First-principles data

formula  space group  method  remark  result
TeAsI  #186  LDA  -  directionally averaged hole effective mass (harmonic mean) 0.555 m₀; Hill-averaged shear modulus GH 17.75 GPa; isotropic Young's modulus in the Voigt–Reuss–Hill (VRH) scheme 44.41 GPa; elastic stiffness coefficient c11 68.45 GPa; elastic stiffness coefficient c12 22.70 GPa
Zn2GeSiP4  #82  AK13  -  directionally averaged hole effective mass (harmonic mean) 0.385 m₀
MgTlO6I  P312  r2SCAN  doubtful  directionally averaged hole effective mass (harmonic mean) 3.634 m₀
BeHgS2  #115  LDA  -  directionally averaged hole effective mass (harmonic mean) 0.299 m₀; Hill-averaged shear modulus GH 32.15 GPa; isotropic Young's modulus in the Voigt–Reuss–Hill (VRH) scheme 85.28 GPa; elastic stiffness coefficient c11 124.5 GPa; elastic stiffness coefficient c12 42.88 GPa
Na2MgHfTe4  #10  SCAN+rVV10  -  directionally averaged hole effective mass (harmonic mean) 0.295 m₀
Ac2Lu2TeS5  Amm2  r2SCAN+D3(BJ)-ATM  -  directionally averaged hole effective mass (harmonic mean) 0.620 m₀; energy of mixing ΔE_mix (reference states: AcLuS3 and AcLuTe3, both in space group Cmcm) 60.93 meV per atom
KNa2Au3C6  #12  r2SCAN  -  directionally averaged hole effective mass (harmonic mean) 0.756 m₀; maximum zone-centre vibrational frequency of the computational cell 2031 cm-1; energy of mixing ΔE_mix (reference states: NaAuC2 and KAuC2, both in space group P4/mmm) 17.39 meV per atom
Cs2ThCl4IBr  #8  SCAN+rVV10  doubtful  directionally averaged hole effective mass (harmonic mean) 4.806 m₀
ScGaAlN3  I4mm  SCAN  -  directionally averaged hole effective mass (harmonic mean) 0.357 m₀
CuAsO4  I-4  mTASK  -  directionally averaged hole effective mass (harmonic mean) 2.513 m₀
La3YSe6  #156  r2SCAN  -  directionally averaged hole effective mass (harmonic mean) 0.409 m₀
ScInN2  #59  PBEsol  -  directionally averaged hole effective mass (harmonic mean) 0.573 m₀; Hill-averaged shear modulus GH 114.2 GPa; isotropic Young's modulus in the Voigt–Reuss–Hill (VRH) scheme 286.3 GPa; Voigt-Reuss-Hill Poisson ratio ν_VRH 0.254; longitudinal sound speed in the polycrystalline material 7.267 km/s
CdGa4P4Se  #160  TASK  -  directionally averaged hole effective mass (harmonic mean) 0.280 m₀
BaSF6  #5  PBEsol  doubtful  directionally averaged hole effective mass (harmonic mean) 4.345 m₀
CaHgSe2  #166  PBEsol+D3(BJ)  -  directionally averaged hole effective mass (harmonic mean) 0.339 m₀
CaAsO2Cl  P21/m  PBEsol+D3(BJ)  -  directionally averaged hole effective mass (harmonic mean) 1.220 m₀
AlGa3O4  C2  LDA  doubtful  directionally averaged hole effective mass (harmonic mean) 0.718 m₀
KY2F7  #65  r2SCAN+D3(BJ)-ATM  doubtful  directionally averaged hole effective mass (harmonic mean) 1.966 m₀
Al4B2N4AsP  #8  r2SCAN  -  directionally averaged hole effective mass (harmonic mean) 0.403 m₀
Li2SnSSe2  #44  LDA  -  directionally averaged hole effective mass (harmonic mean) 0.919 m₀
Ga2AlP2As  Cm  LDA  -  directionally averaged hole effective mass (harmonic mean) 0.214 m₀; Hill-averaged shear modulus GH 48.23 GPa; isotropic Young's modulus in the Voigt–Reuss–Hill (VRH) scheme 122.0 GPa; Voigt-Reuss-Hill Poisson ratio ν_VRH 0.264; Vickers hardness HV from an empirical formula 7.283 GPa
Mg3HgS3Se  #8  PBEsol  -  directionally averaged hole effective mass (harmonic mean) 0.595 m₀; Hill-averaged shear modulus GH 16.07 GPa; isotropic Young's modulus in the Voigt–Reuss–Hill (VRH) scheme 43.95 GPa; Voigt-Reuss-Hill Poisson ratio ν_VRH 0.367; longitudinal sound speed in the polycrystalline material 4.448 km/s
KRb3Pd2O4  Cm  PBEsol  doubtful  directionally averaged hole effective mass (harmonic mean) 1.705 m₀
Mg2Sn2PAs3  #5  HSE06  -  directionally averaged hole effective mass (harmonic mean) 0.229 m₀